Calculated properties

formula; symmetry; case; functional; result; measured
Ca4BiTe2I; I4/mmm; (100) surface, 6.3 Å film; PET-MAD-S 1.6 (machine-learned potential); surface energy 0.32 J/m²; -
Ga2Se3; #109; -; DSH; calculated band gap 3.33 eV; Ga2Se3 (phase not stated): band gap 1.98 eV
HgIn4As4Se; R3m; -; SCAN+rVV10; energy of formation -0.29 eV per atom; -
K3ScF6; #12; -; HSE06; calculated band gap 8.67 eV; -
B1 AgCl; -; Co at the Ag position, 1/16 substitution; r²SCAN; "lattice constant a 5.520 Å; mean distance from the doped site to its 6 nearest neighbours 2.547 Å; change in volume per atom -1.316 %"; -
Ca2Ir2GaSi; #99; Mg at the Ca position (8-fold site), 1/8 substitution; HSE06; density of states within about 0.4 eV of the Fermi level 0.288 states/eV per atom; -
Y2ScWHf3N8; #12; -; PBEsol; "density of states within about 0.4 eV of the Fermi level 0.290 states/eV per atom; energy of mixing from Sc3WHf3N8 and Y3WHf3N8 in the R-3m structure 15.56 meV/atom"; -
Zr2Ge; #140; (101) surface, film thickness 6.2 Å; PET-MAD-S 1.6 (machine-learned potential); surface energy 1.82 J/m²; -